HSE06@PBE predicts that ordered In0.8Ga0.2P0.8As0.2 in Cm, No. 8 (under biaxial strain of -1% in the (001) plane) (remark: doubtful: the k-mesh, or the interpolation on it, may be too coarse) has a calculated E_gap of 1.20 eV. HSE06@PBE predicts that NbInBa2O6 in Amm2, No. 38 has a calculated E_gap of 3.48 eV. HSE06@PBE gives ferroelectric orthorhombic HfO2 (under uniaxial strain of -0.5% in the [100] direction) a calculated E_gap of 6.22 eV. In experiments on unstrained HfO2 (phase not stated), the band gap is 5.8 eV (approximate). mBJ predicts that Rb2SiF6 in Fm-3m, No. 225 has a calculated E_gap of 11.73 eV. vdW-DF-cx predicts that MoTi3Si4 in Pmmm, No. 47 (under biaxial strain of -2.25% in the (010) plane) has a calculated E_gap of 0.00 eV. r²SCAN+rVV10 predicts that GeBi2I2 in R-3m, No. 166 (under biaxial strain of +2.4% in the (0001) plane) has a calculated E_gap of 0.00 eV. PBE0@PBE gives CSi3O8 in Fmm2, No. 42 a calculated E_gap of 7.91 eV. PBEsol predicts that Pt6CoNi in P4mm, No. 99 (remark: not the ground state) has a calculated E_gap of 0.00 eV. PBE+D3 gives ordered Mg0.5Zn0.5O in P3m1, No. 156 (under biaxial strain of +0.5% in the (0001) plane) a calculated E_gap of 1.79 eV. As measured, Mg0.5Zn0.5O (alloy) has a band gap of 4.5 eV (film, metastable solid solution). HSE06 predicts that SnGeSb2Te5 in Cm, No. 8 (biaxially strained by +2% in the (010) plane, cell otherwise fixed) has a calculated E_gap of 0.00 eV. r²SCAN gives InAgOS in P3m1, No. 156 (pressure: 4 GPa) a calculated E_gap of 0.00 eV. r²SCAN+rVV10 gives ordered HgS0.5Se0.5 in P3m1, No. 156 (under biaxial strain of -2.25% in the (0001) plane) a calculated E_gap of 0.00 eV.